Computed values

formula, space group, case, theory, result
Cs2KLi3Se3O12, No. 44, -, r2SCAN+D3(BJ)-ATM, highest Γ-point phonon frequency of the simulation cell 975.5 1/cm
Pd3S2, No. 155, "(10-11) face, 17.5 Å film", TM, electron work function 4.81 eV